r2SCAN run on NaLuRuH₆ (space group F-43m), sheared by +6.75% between the [110] and [001] axes finished: mean nearest-neighbour distance = 1.844 angstrom, minimum distance from Ru to its nearest neighbors = 1.690 angstrom, longest Ru–neighbour distance in the first coordination sphere = 1.694 angstrom